DFT results

transition-state theory on optB88-vdW//r2SCAN+rVV10 run on amorphous HfO2 with 6.7 OH per nm², tetrakis(dimethylamido)hafnium adsorbed on a full inhibitor layer of pyrrole (bound by pyrrole + OH* → C4H4N* + H2O; 3.3 per nm²), 1.19 nm² cell (remark: not checked against measurements; one patch of a glass that a learned potential made; with estimated vibrations) finished: Ea(molecular desorption, 250 °C) in the Arrhenius rate law = 1.14 eV, log10 of the molecular desorption rate constant in s⁻¹ at 150 °C = 5.5, log10 of the molecular desorption rate constant in s⁻¹ at 250 °C = 8.1, log10 of the molecular desorption rate constant in s⁻¹ at 350 °C = 9.9
transition-state theory on r2SCAN+rVV10 run on amorphous SiO2 with 4.1 OH per nm², Mo(CO)6 adsorbed on a full inhibitor layer of methanesulfonic acid (bound by MeSO3H + OH* → CH3SO3* + H2O; 3.4 per nm²), less one molecule per cell,, 1.45 nm² cell (remark: not checked against measurements; one patch of a glass that a learned potential made; the slab has a lower form; with estimated vibrations) finished: Ea(molecular desorption, 250 °C) in the Arrhenius rate law = 0.77 eV, log10 of the pre-exponential factor for molecular desorption in s⁻¹ at 250 °C = 16.4, log10 of the molecular desorption rate constant in s⁻¹ at 150 °C = 7.2, log10 of the molecular desorption rate constant in s⁻¹ at 250 °C = 9.0, log10 of the molecular desorption rate constant in s⁻¹ at 350 °C = 10.2
transition-state theory on rev-vdW-DF2//r2SCAN+rVV10 run on bare W(110), HfCl4 adsorbed on a full inhibitor layer of (dimethylamino)dimethyl(octyl)silane (bound by SiMe2(nOct)(NMe2) → SiC11H26N* + CH3*; 1.3 per nm²), less one molecule per cell,, 1.48 nm² cell (remark: not checked against measurements; with estimated vibrations) finished: Ea(molecular desorption, 250 °C) in the Arrhenius rate law = 2.17 eV, log10 of the molecular desorption rate constant in s⁻¹ at 150 °C = -7.6, log10 of the molecular desorption rate constant in s⁻¹ at 250 °C = -2.6, log10 of the molecular desorption rate constant in s⁻¹ at 350 °C = 0.7
transition-state theory on HSE06-D3(BJ)//r2SCAN+rVV10 run on amorphous Si3N4 surface with 4.3 NH2 nm⁻² and 4.3 NH nm⁻², bis(2,4-dimethylpentadienyl)ruthenium adsorbed on a full inhibitor layer of acetylacetone (enol) (bound by Hacac + NH2* → C5H7O2* + NH3; 3.4 per nm²), less one molecule per cell,, 1.16 nm² cell (remark: not checked against measurements; one patch of a glass that a learned potential made; the slab has a lower form; with estimated vibrations) finished: Ea(molecular desorption, 250 °C) in the Arrhenius rate law = 0.70 eV, log10 of the molecular desorption rate constant in s⁻¹ at 150 °C = 10.6, log10 of the molecular desorption rate constant in s⁻¹ at 250 °C = 12.2
transition-state theory on r2SCAN+rVV10 run on bare Ru(0001) slab, bis(2,4-dimethylpentadienyl)ruthenium adsorbed on a full inhibitor layer of bis(dimethylamino)dimethylsilane (bound by SiMe2(NMe2)2 → SiC6H17N2* + ½ H2; 1.9 per nm²), 1.57 nm² cell (remark: not checked against measurements; with estimated vibrations) finished: Ea(molecular desorption, 250 °C) in the Arrhenius rate law = 0.68 eV, log10 of the pre-exponential factor for molecular desorption in s⁻¹ at 250 °C = 18.9, log10 of the molecular desorption rate constant in s⁻¹ at 150 °C = 10.8, log10 of the molecular desorption rate constant in s⁻¹ at 250 °C = 12.4
transition-state theory on ωB97M-V//r2SCAN+rVV10 run on OH-terminated amorphous Al2O3 (7.2 OH nm⁻²), B2H6 adsorbed, 1.11 nm² cell (remark: not checked against measurements; includes a surface proton's move; one patch of a glass that a learned potential made; the slab has a lower form) finished: Ea(molecular desorption, 250 °C) in the Arrhenius rate law = 0.44 eV, log10 of the molecular desorption rate constant in s⁻¹ at 150 °C = 9.8, log10 of the molecular desorption rate constant in s⁻¹ at 250 °C = 10.9, log10 of the molecular desorption rate constant in s⁻¹ at 350 °C = 11.5, log10 of the molecular desorption rate constant in s⁻¹ at 450 °C = 12.0
transition-state theory on r2SCAN+rVV10 run on bare Cu(111) slab, acetone adsorbed, 0.88 nm² cell finished: Ea(molecular desorption, 250 °C) in the Arrhenius rate law = 0.52 eV, log10 of the pre-exponential factor for molecular desorption in s⁻¹ at 250 °C = 15.7, log10 of the molecular desorption rate constant in s⁻¹ at 150 °C = 9.4, log10 of the molecular desorption rate constant in s⁻¹ at 250 °C = 10.6, log10 of the molecular desorption rate constant in s⁻¹ at 350 °C = 11.4, log10 of the molecular desorption rate constant in s⁻¹ at 450 °C = 12.0
transition-state theory on optB88-vdW//r2SCAN+rVV10 run on bare TiN(100), (2,4-dimethylpentadienyl)(ethylcyclopentadienyl)ruthenium adsorbed on a full inhibitor layer of aniline (bound by aniline → C6H6N* + ½ H2; 4.5 per nm²), less one molecule per cell,, 1.78 nm² cell (remark: not checked against measurements; its electronic state is in doubt; with estimated vibrations) finished: Ea(molecular desorption, 250 °C) in the Arrhenius rate law = 0.84 eV, log10 of the molecular desorption rate constant in s⁻¹ at 150 °C = 8.9, log10 of the molecular desorption rate constant in s⁻¹ at 250 °C = 10.8, log10 of the molecular desorption rate constant in s⁻¹ at 350 °C = 12.1
transition-state theory on r2SCAN+rVV10 run on bare TiSi2 (C54) (001), tetrakis(ethylmethylamido)hafnium adsorbed, 1.57 nm² cell (remark: not checked against measurements; includes a rearrangement of the surface; the slab has a lower form) finished: Ea(molecular desorption, 250 °C) in the Arrhenius rate law = 3.14 eV, log10 of the pre-exponential factor for molecular desorption in s⁻¹ at 250 °C = 23.2, log10 of the molecular desorption rate constant in s⁻¹ at 150 °C = -14.2, log10 of the molecular desorption rate constant in s⁻¹ at 250 °C = -7.1, log10 of the molecular desorption rate constant in s⁻¹ at 350 °C = -2.2, log10 of the molecular desorption rate constant in s⁻¹ at 450 °C = 1.2
transition-state theory on r2SCAN+rVV10 run on hydroxylated m-ZrO2(-111) slab carrying 4.5 bridging OH per nm², tricarbonyl(trimethylenemethane)ruthenium adsorbed, 1.33 nm² cell (remark: not checked against measurements) finished: Ea(molecular desorption, 250 °C) in the Arrhenius rate law = 0.67 eV, log10 of the pre-exponential factor for molecular desorption in s⁻¹ at 250 °C = 17.4, log10 of the molecular desorption rate constant in s⁻¹ at 150 °C = 9.4, log10 of the molecular desorption rate constant in s⁻¹ at 250 °C = 11.0, log10 of the molecular desorption rate constant in s⁻¹ at 350 °C = 12.0, log10 of the molecular desorption rate constant in s⁻¹ at 450 °C = 12.7
transition-state theory on optB88-vdW//r2SCAN+rVV10 run on bare Mo(110) slab, tetrakis(dimethylamido)hafnium adsorbed, 1.12 nm² cell (remark: not checked against measurements) finished: Ea(molecular desorption, 250 °C) in the Arrhenius rate law = 3.24 eV, log10 of the molecular desorption rate constant in s⁻¹ at 150 °C = -15.4, log10 of the molecular desorption rate constant in s⁻¹ at 250 °C = -8.0, log10 of the molecular desorption rate constant in s⁻¹ at 350 °C = -3.0, log10 of the molecular desorption rate constant in s⁻¹ at 450 °C = 0.5
transition-state theory on optB88-vdW//r2SCAN+rVV10 run on amorphous TiO2 with 4.1 OH per nm², tricarbonyl(trimethylenemethane)ruthenium adsorbed, 1.46 nm² cell (remark: not checked against measurements; one patch of a glass that a learned potential made) finished: Ea(molecular desorption, 250 °C) in the Arrhenius rate law = 0.87 eV, log10 of the molecular desorption rate constant in s⁻¹ at 150 °C = 6.8, log10 of the molecular desorption rate constant in s⁻¹ at 250 °C = 8.8, log10 of the molecular desorption rate constant in s⁻¹ at 350 °C = 10.1, log10 of the molecular desorption rate constant in s⁻¹ at 450 °C = 11.1